Within HSE06-D3(BJ)//r²SCAN+rVV10, the reaction Al* + 3 F* + 2 pyridine(g) → Al vacancy + AlF3(py)2(g) (py = pyridine) at a top Al atom (originally bonded to 3 O and 3 F) on fluorinated α-Al2O3(0001) with 15.3 F/nm² (periodic surface cell, 1.37 nm² in area) (remark: not checked against measurements) is found to have an overall ΔE per removed atom of 1.87 eV.
Within r²SCAN+rVV10, the reaction Al* + 3 F* + 2 SiH4(g) → Al vacancy + AlH2F(g) + 2 SiH3F(g) at a top Al atom (originally bonded to 5 F) on α-AlF3(11-20) slab (periodic surface cell, 1.39 nm² in area) (remark: this method missed its lab check on which materials etch) is found to have an overall ΔE per removed atom of 5.43 eV.
Within rev-vdW-DF2//r²SCAN+rVV10, the reaction Hf* + 4 F* + CH3OH(g) → Hf vacancy + HfF3(OCH3)(g) + HF(g) at a top Hf atom (originally bonded to 5 F and 1 O) on F-covered amorphous HfO2 (6.7 F atoms/nm²) (periodic surface cell, 1.19 nm² in area) (remark: r2SCAN+rVV10 missed its lab check on which materials etch; one patch of a glass that a learned potential made; the surface is metastable, as it has a lower form) is found to have an overall ΔE per removed atom of 3.74 eV.